Simulation summary

## PdSi2P3 in Imm2, (010) facet
r²SCAN results
work function Φ: 5.65 eV

## ZnGaN2 in R-3m
r²SCAN results
formation energy from the elements: -0.03 eV/atom

## Ga7Ge2 in Cmce
r²SCAN results
formation energy from the elements: 0.08 eV/atom

## BaZnO2 in P3121
r²SCAN results
shear modulus μ: 36 GPa
E: 97 GPa

## Sc3HfH8 in R-3m
r²SCAN results
shear modulus μ: 70 GPa
E: 175 GPa

## BaIn2BiSb in Pnma, (201) facet
r²SCAN+rVV10 results
surface energy per unit area: 0.60 J m⁻²

## Ti4MnGa3 in P4/mmm, (201) facet
r²SCAN results
work function Φ: 4.45 eV

## Tc2ZnSi3 in Amm2
r²SCAN results
bulk modulus B: 219 GPa